First-principles data

Q: What does r²SCAN give for B2 LaMg (r2SCAN lattice parameters and atomic positions)?
A: The ρ₀λ product (constant mean free path approximation) is 16.0 ×10⁻¹⁶ Ω m².

Q: What does transition-state theory on rev-vdW-DF2//r2SCAN+rVV10 give for the reaction O-H* + Ru(EtCp)(dmpd) → O-Ru(EtCp)* + Hdmpd (Ru(EtCp)(dmpd) = (2,4-dimethylpentadienyl)(ethylcyclopentadienyl)ruthenium) at a full inhibitor layer of (dimethylamino)trimethylsilane (bound by SiMe3(NMe2) + H* → SiC3H9* + C2H7N; 2.8 per nm²) on a-SiO2 (4.1 OH/nm²) (surface cell area 1.45 nm², p = 10 Pa) (remark: not checked against measurements; from a constrained structure, not a true saddle; one patch of a glass that a learned potential made; the slab has a lower form; with estimated vibrations)?
A: The log10(net TOF / s⁻¹) at 150 °C, without competing reactions is -29.4, the log10(net TOF / s⁻¹) at 250 °C, without competing reactions is -24.1 and the log10(net TOF / s⁻¹) at 350 °C, without competing reactions is -20.5.

Task: estimate the r2SCAN+rVV10 result for the (010) surface of α-MoO3 with 0.8 HF per nm² adsorbed on the clean surface (surface area of 1.29 nm² per cell) (remark: from a provisional projection; the slab may be too thin).
Answer: F-H ICOHP (avg.), added F attached to 1 H -9.38 eV and mean F-H bond order (ICOBI) for added F bonded to 1 H 0.68

Task: estimate the harmonic transition-state theory on r2SCAN+rVV10//rev-vdW-DF2 result for the surface reaction H2(ads) + Cl(ads) → HCl(ads) + H(ads) on Si-terminated PtSi(011) (b < a < c setting) (remark: the same calculation in rev-vdW-DF2 missed its lab check on barriers).
Answer: log10 of the forward rate constant in site⁻¹ s⁻¹ at 200 °C and unit coverages -1.2, log10 of the forward rate constant in site⁻¹ s⁻¹ at 300 °C and unit coverages 0.6, log10 of the forward rate constant in site⁻¹ s⁻¹ at 400 °C and unit coverages 1.9 and log10 of the reverse rate constant in s⁻¹ at 300 °C, per site at unit coverages 8.7

Task: estimate the LAK on r2SCAN geometries result for a Zn atom (bonded to 4 O; 2.70 Å from the defect) at interstitial H (charge -1; as a hydroxyl; nearest metals In at 2.5 Å, In at 2.7 Å, Zn at 2.7 Å, In at 2.7 Å and In at 2.9 Å) in amorphous InGaZnO4 of low density (5.53 g/cm³) (remark: such values missed their lab check; a learned potential made the glass; metals trap two of the electrons, and in HSE06 such forms are almost never as stable as charge +1; includes a lasting rearrangement of the glass).
Answer: nuclear quadrupole coupling constant C_Q of ⁶⁷Zn 22.8 MHz

Task: estimate the rev-vdW-DF2//r2SCAN+rVV10 result for the reaction Mo(MeCp)(CO)2(NO) → Mo(MeCp)(CO)(NO)* + CO (Mo(MeCp)(CO)2(NO) = dicarbonyl(methylcyclopentadienyl)(nitrosyl)molybdenum) at a full inhibitor layer of (dimethylamino)trimethylsilane (bound by SiMe3(NMe2) + H* → SiC3H9* + C2H7N; 2.7 per nm²) on a-Al2O3 (7.2 OH/nm²) (A = 1.11 nm² per cell) (remark: not checked against measurements; one patch of a glass that a learned potential made; the slab has a lower form).
Answer: final-state energy with products adsorbed, relative to reactants at infinite separation 1.97 eV and ΔE_rxn (separated reactants → separated products) 1.51 eV

Q: What does harmonic transition-state theory on r2SCAN+rVV10//rev-vdW-DF2 give for loss of one H atom from adsorbed CH2CHCHCH2 to the surface, forming CH2CHCHCH* and H*, on Si-terminated MoSi2(112) in the tetragonal phase (remark: the same calculation in rev-vdW-DF2 missed its lab check on barriers)?
A: The log10 k_fwd (s⁻¹) at 200 °C is -2.2, the log10 k_fwd (s⁻¹) at 300 °C is 0.4, the log10 k_fwd (s⁻¹) at 400 °C is 2.3, the log10 of the reverse rate constant in s⁻¹ at 300 °C, per site at unit coverages is 1.2 and the log10 of the reaction probability per gas-surface collision at 300 °C is 0.0.

Q: What does rev-vdW-DF2 give for solid Zn(Me)2 (molecular crystal, space group P21/c, 4 formula units per primitive cell) (remark: this method missed its lab check on differences between like compounds)?
A: The zero-point energy difference (gas − solid) is -3.1 kJ mol⁻¹.

Task: estimate the HSE06 on r2SCAN geometries result for an O atom (bonded to 1 In, 1 Ga and 2 Zn; 3.10 Å from the defect) at interstitial H (charge -1; as H on metal; nearest metals Zn at 1.7 Å, In at 2.0 Å, Ga at 2.9 Å, Zn at 2.9 Å and Zn at 3.2 Å) in a-InGaZnO (In:Ga:Zn = 3:1:2) (remark: such values missed their lab check; a learned potential made the glass; usually not the lowest form at this charge).
Answer: ¹⁷O C_Q 3.53 MHz

Q: What does DD-r2SCAN give for W(i) in zinc-blende SiGe (ordered alloy, lowest-energy configuration for each charge state) (remark: not checked against measurements)?
A: The relaxation volume of the defect with charge +1, electron chemical potential at the VBM is 7.3 Å³, the relaxation volume for q = +1, EF at the CBM is 4.6 Å³, the ∂E^f/∂ε_biax, (001) plane, tensile ε > 0, q = +1, EF = VBM is -51 meV/%, the dE_f/dε for uniaxial stress ∥ [110] (ε > 0 in tension, q = +1, EF = E_VBM, min. over orientations) is -26 meV/% and the maximum strain derivative of the defect formation energy over orientations, uniaxial tension along [110], charge state +1, Fermi level at the VBM is -23 meV/%.

Q: What does r2SCAN-D4//PBE0-D3(BJ) give for the gas-phase reaction TaCl4(NiPr2) → TaCl4(NHiPr) + propene (remark: not checked against measurements)?
A: The one-step enthalpy of the transition state relative to the reactants at 298 K is 187.6 kJ mol⁻¹.

Task: estimate the RPBE result for the NiAl(110)/Ru(0001) coincidence interface containing interstitial nitrogen (0.93 nm² of interface per solute atom, supercell with 8:15 surface cells, rotation angle 30°, in-plane strains in Ru of -0.2% and -2.2%) (remark: not checked against measurements; an idealized interface, with no sites tried inside the Ru).
Answer: ground-state-site segregation energy from an interstitial site in bulk NiAl (negative if energetically favourable) -1.01 eV

Task: estimate the ωB97M-V/C-PCM//B3LYP-D4 result for the aqueous cleavage of the Ge-Si bond of Ge(SiH3)(OH)2-SiH3 (a cluster model of SiGe) by NH2O⁻ (3 further explicit waters, etchant at 1 mol/L, associative path) (remark: this method missed its lab check).
Answer: Gibbs free energy of association of the separated reactants into the reactant complex at 25 °C -14.7 kJ mol⁻¹, Gibbs energy of activation for TS1 measured from the separated reactants (Ge-O formation and H transfer, 25 °C) 16.4 kJ mol⁻¹, G(first intermediate, adduct) − G(separated reactants) at 25 °C -1.3 kJ mol⁻¹, Gibbs energy of the Ge–Si cleavage transition state (TS2) at 25 °C measured from the reactants at infinite separation 62.9 kJ mol⁻¹, ΔG of the second intermediate vs. separated reactants (bond broken, new group bound to the center, 25 °C) 52.1 kJ mol⁻¹ and ΔG‡ for H transfer via TS3 measured from the separated reactants at 25 °C 55.3 kJ mol⁻¹

Q: What does a collision-limit estimate on ωB97M-V//PBE0-D3(BJ) give for the gas-phase reaction Fe(OAc)2 → Fe(OAc) + OAc (remark: not checked against measurements; the functionals disagree widely; a ground state's spin is unsure)?
A: The log10 of the upper limit to the high-pressure-limit rate constant (s⁻¹) at 200 °C is -35.1, the log10 of the upper limit to the high-pressure-limit rate constant (s⁻¹) at 300 °C is -25.6 and the log10 of the upper limit to the high-pressure-limit rate constant (s⁻¹) at 400 °C is -18.9.

Q: What does rev-vdW-DF2 give for Ru(CH3)F4 adsorbed on Ru(0001) (remark: some starts fell apart, so it may be short-lived)?
A: The shortest Ru(adsorbate)–Ru(surface) bond length is 2.53 Å, the shortest interfacial C–Ru bond, adsorbate C to surface Ru is 2.33 Å, the shortest interfacial H–Ru bond, adsorbate H to surface Ru is 1.84 Å, the shortest interfacial F–Ru bond, adsorbate F to surface Ru is 2.03 Å, the intramolecular Ru–C bond length of the adsorbed species is 2.04 Å and the longest intra-adsorbate C-H bond length is 1.20 Å.

Q: What does transition-state theory with Eckart tunneling on PW6B95-D3(BJ)//ωB97X-D3(BJ) give for the gas-phase silylation SiH(CH3)3 + Si2H6 → CH3SiH(CH3)SiH3 + SiH3CH3 (remark: not checked against measurements)?
A: The log₁₀ of the second-order rate constant (cm³ molecule⁻¹ s⁻¹) in the infinite-pressure limit at 100 °C is -61.1, the log₁₀ of the second-order rate constant (cm³ molecule⁻¹ s⁻¹) in the infinite-pressure limit at 200 °C is -51.4, the log₁₀ of the second-order rate constant (cm³ molecule⁻¹ s⁻¹) in the infinite-pressure limit at 300 °C is -45.0 and the log₁₀ of the second-order rate constant (cm³ molecule⁻¹ s⁻¹) in the infinite-pressure limit at 400 °C is -40.4.